Computed values

- RuNiAl2 in P4/mmm, +2% biaxial strain in the (100) plane: v2-sregTM density of states within about 0.2 eV of the Fermi level 0.229 states/eV per atom, mean Fermi velocity 6.189 10⁵ m/s